Simulation summary

## non-polar orthorhombic Hf0.5Zr0.5O2 (space group Pbcn), clamped to the polar phase's (001) plane at -3% biaxial strain, in its own lowest orientation, one quasi-random Hf16Zr16O64 cell
r²SCAN+rVV10 results
CN_eff(Hf): 5.8
mean interatomic distance from Hf to its bonded neighbors: 2.069 Å
CN_eff(Zr): 5.7
mean interatomic distance from Zr to its bonded neighbors: 2.082 Å
CN_eff(O): 2.9
mean interatomic distance from O to its bonded neighbors: 2.075 Å

## monoclinic HfO2, space group P21/c, clamped to the polar phase's (011) plane at 0% biaxial strain, in its own lowest orientation
r²SCAN+rVV10 results
CN_eff(Hf): 6.3
mean interatomic distance from Hf to its bonded neighbors: 2.134 Å
CN_eff(O): 3.2
mean interatomic distance from O to its bonded neighbors: 2.138 Å

## monoclinic (P21/c) HfO2 with N on 1.56% of the anion sites and F on 1.56% of the anion sites, stress-free, Hf32O62NF cell
r²SCAN+rVV10 results
CN_eff(Hf): 6.7
mean interatomic distance from Hf to its bonded neighbors: 2.127 Å
CN_eff(O): 3.4
mean interatomic distance from O to its bonded neighbors: 2.127 Å
CN_eff(N): 3.9
mean interatomic distance from N to its bonded neighbors: 2.109 Å

## m-Hf0.75Zr0.25O2 (space group P21/c) with uncompensated oxygen vacancies at 1.56% of oxygen sites, stress-free, one quasi-random Hf24Zr8O63 cell
r²SCAN+rVV10 results
CN_eff(Hf): 6.7
mean interatomic distance from Hf to its bonded neighbors: 2.126 Å
CN_eff(Zr): 6.4
mean interatomic distance from Zr to its bonded neighbors: 2.135 Å
CN_eff(O): 3.4
mean interatomic distance from O to its bonded neighbors: 2.129 Å

## perovskite SrHfO3, (110) film at -2% biaxial strain, space group Pnma
r²SCAN+rVV10 results
remark: not checked against measurements
CN_eff(Hf): 6
maximum deviation of hafnium from its ideal crystallographic position: 0.00 Å
maximum deviation of oxygen from its ideal crystallographic position: 0.44 Å

## orthorhombic antipolar Hf0.25Zr0.75O2 (space group No. 61, Pbca) containing uncompensated oxygen vacancies on 1.56% of the O sublattice, stress-free, one quasi-random Zr24Hf8O63 cell
r²SCAN+rVV10 results
CN_eff(Hf): 6.9
mean interatomic distance from Hf to its bonded neighbors: 2.136 Å
CN_eff(Zr): 6.7
mean interatomic distance from Zr to its bonded neighbors: 2.147 Å
CN_eff(O): 3.4
mean interatomic distance from O to its bonded neighbors: 2.142 Å

## monoclinic (P21/c) Hf0.25Zr0.75O2 with uncompensated vacancies on 4.69% of the O sites, stress-free, one quasi-random Zr24Hf8O61 cell
r²SCAN+rVV10 results
CN_eff(Hf): 6.8
mean interatomic distance from Hf to its bonded neighbors: 2.130 Å
CN_eff(Zr): 6.3
mean interatomic distance from Zr to its bonded neighbors: 2.136 Å
CN_eff(O): 3.4
mean interatomic distance from O to its bonded neighbors: 2.135 Å

## antipolar orthorhombic (Pbca) HfO2 with Se on 6.25% of the anion sites, stress-free, Hf32O60Se4 cell
r²SCAN+rVV10 results
CN_eff(Hf): 6.4
mean interatomic distance from Hf to its bonded neighbors: 2.147 Å
CN_eff(O): 3.4
mean interatomic distance from O to its bonded neighbors: 2.141 Å
CN_eff(Se): 4.2
mean interatomic distance from Se to its bonded neighbors: 2.621 Å

## O-deficient, N-doped tetragonal HfO2 (P42/nmc) with 9.38% N on anion sites and 4.69% compensating vacancies on O sites, stress-free, Hf32O55N6 cell
r²SCAN+rVV10 results
CN_eff(Hf): 6.6
mean interatomic distance from Hf to its bonded neighbors: 2.144 Å
CN_eff(N): 3.9
mean interatomic distance from N to its bonded neighbors: 2.158 Å
CN_eff(O): 3.5
mean interatomic distance from O to its bonded neighbors: 2.144 Å

## orthorhombic (oIII, Pca2_1) Hf0.5Zr0.5O2 with 3.12% of its oxygen sites left vacant without charge compensation, stress-free, one quasi-random Hf16Zr16O62 cell
r²SCAN+rVV10 results
CN_eff(Hf): 6.7
mean interatomic distance from Hf to its bonded neighbors: 2.132 Å
CN_eff(Zr): 6.4
mean interatomic distance from Zr to its bonded neighbors: 2.140 Å
CN_eff(O): 3.4
mean interatomic distance from O to its bonded neighbors: 2.135 Å

## O-deficient, N-doped tetragonal HfO2 (P42/nmc) with 6.25% N on anion sites and 3.12% compensating vacancies on O sites, stress-free, Hf32O58N4 cell
r²SCAN+rVV10 results
remark: the tetragonal cell is distorted, and is tetragonal only on average
CN_eff(Hf): 6.7
mean interatomic distance from Hf to its bonded neighbors: 2.142 Å
CN_eff(O): 3.5
mean interatomic distance from O to its bonded neighbors: 2.142 Å
CN_eff(N): 3.9
mean interatomic distance from N to its bonded neighbors: 2.166 Å

## SrHfO3 perovskite with 2 H_i and 1 V_Sr per 8 f.u., lowest arrangement found, stress-free, space group Pm
r²SCAN+rVV10 results
remark: not checked against measurements
CN_eff(Hf): 5.9
maximum deviation of hafnium from its ideal crystallographic position: 0.10 Å
maximum deviation of oxygen from its ideal crystallographic position: 0.58 Å
⟨H–X⟩ bond length: 0.969 Å
shortest bond distance involving hydrogen: 0.969 Å
CN_eff(H): 1

## polar orthorhombic (Pca21) HfO2 with uncompensated vacancies on 3.12% of the O sites, clamped to the polar phase's (111) plane at -2% biaxial strain, in its own lowest orientation, Hf32O62 cell
r²SCAN+rVV10 results
CN_eff(Hf): 6.6
mean interatomic distance from Hf to its bonded neighbors: 2.114 Å
CN_eff(O): 3.4
mean interatomic distance from O to its bonded neighbors: 2.113 Å